Within HSE12s, MoO$_{2}$Pb in C2/m, No. 12 is found to have a computed band gap of 0.00 eV.
Cs$_{2}$I$_{2}$KNaO in Immm, No. 71 was studied in HSE, where its computed band gap equals 2.77 eV.
Within LDA, Al$_{5}$AsGaN$_{5}$ in R3, No. 146 is found to have a computed band gap of 1.84 eV.
Within HSE, BeMg$_{3}$SeTe$_{3}$ in Cm, No. 8 is found to have a computed band gap of 2.90 eV.
NbSi in P2$_{1}$3, No. 198 was studied in r²SCAN, where its computed band gap equals 0.00 eV.
Within PBE0-1/3, hexagonal close-packed argon is found to have a computed band gap of 11.76 eV. In the lab, Ar (fcc, Fm-3m) shows a band gap of 14.19 eV.
InGaPAs in Pmm2 (-3.6% uniaxial strain along [001], other dimensions held) was studied in MN15, where its computed band gap equals 2.67 eV.
Within r²SCAN, ordered In$_{0.25}$Al$_{0.75}$N in R3m, No. 160 is found to have a computed band gap of 1.72 eV.
Within GGA-PBEsol, Ge$_{8}$PbSi$_{3}$ in P3m1, No. 156 (+1.5% shear strain between [1-100] and [11-20]) is found to have a computed band gap of 0.00 eV.
LaYIr2Al in C2 was studied in r²SCAN, where its computed band gap equals 0.00 eV.
Within LDA, Ag3BiSe4 in P-43m is found to have a computed band gap of 0.00 eV.
Al$_{5}$As$_{2}$Ga$_{2}$Sb$_{5}$ in R3m, No. 160 was studied in TASK, where its computed band gap equals 1.45 eV.
BaMnO$_{6}$W in P312, No. 149 was studied in GGA-PBEsol, where its computed band gap equals 1.54 eV.
AuSbSn in Pmn2$_{1}$, No. 31 was studied in HSE, where its computed band gap equals 0.00 eV.
Within HSE, ordered Si$_{0.4375}$Ge$_{0.5625}$ in P3m1, No. 156 (+2.4% uniaxial strain along [0001]) is found to have a computed band gap of 0.64 eV.
Within r²SCAN, Al$_{4}$FeNi$_{3}$ in P4/mmm, No. 123 is found to have a computed band gap of 0.00 eV.
Ge$_{2}$MoNi$_{2}$Pd in P4mm, No. 99 (-1.5% uniaxial strain along [001], other dimensions held) was studied in rev-vdW-DF2, where its computed band gap equals 0.00 eV.
Within HSE, NaLiZnGeSe4 in Pc is found to have a computed band gap of 2.76 eV.
tin selenide in P3m1, No. 156 (-2.4% biaxial strain in the (0001) plane) was studied in HSE (remark: doubtful), where its computed band gap equals 0.59 eV. When unstrained SnSe (B29, Pnma) is measured, the band gap is 0.88 eV.
InMgPdRu in F$\bar{4}$3m, No. 216 (-2.4% biaxial strain in the (111) plane, other dimensions held) was studied in optB88-vdW, where its computed band gap equals 0.00 eV.
Within HSE, MoFe2AlN in P4/mmm (remark: doubtful) is found to have a computed band gap of 0.00 eV.
Within HISS, Ga$_{6}$PSb$_{5}$ in Pmm2, No. 25 is found to have a computed band gap of 0.99 eV.
AgNb$_{5}$ in Cmmm, No. 65 (+1.5% uniaxial strain along [100]) was studied in HSEsol, where its computed band gap equals 0.00 eV.
8H-SiC in P63mc (+3% uniaxial strain along [0001], other dimensions held) was studied in GFN1-xTB (tight binding), where its computed band gap equals 2.09 eV. As measured, unstrained SiC (8H, P63mc) has a band gap of 2.86 eV (indirect, exciton gap).